Computed values

With HSE06 hybrid DFT, we obtain for the magnesium-silicon pair (Mg_In–Si_In) in c-In2O3 (charge +1, spin 1/2, on the In site with 6 O at a mean 2.18 Å and the In site with 6 O at a mean 2.19 Å, about C1 symmetry, nucleus: In with 6 O at 2.13 to 2.34 Å, 2.13 Å from the atom with the most spin) (remark: a lower, rearranged state exists; the isotropic part lacks core polarization) a ¹¹⁵In HFC tensor principal value closest to zero of -121 MHz, an intermediate-magnitude principal value of the ¹¹⁵In hyperfine tensor of -125 MHz and a largest-magnitude principal value of the ¹¹⁵In hyperfine tensor of -131 MHz.

Calculations on the silicon-vacancy pair (Si_In–V_P) in zincblende InP (space group F-43m, #216) (charge +1, spin 1/2, about Cs symmetry, nucleus: In with 4 P at 2.54 to 2.61 Å, 4.03 Å from the atom with the most spin, mean of 2 alike) with HSE06 hybrid DFT (remark: the isotropic part lacks core polarization) yield a ¹¹⁵In HFC tensor principal value closest to zero of 150 MHz, an intermediate-magnitude principal value of the ¹¹⁵In hyperfine tensor of 152 MHz and a largest-magnitude principal value of the ¹¹⁵In hyperfine tensor of 194 MHz.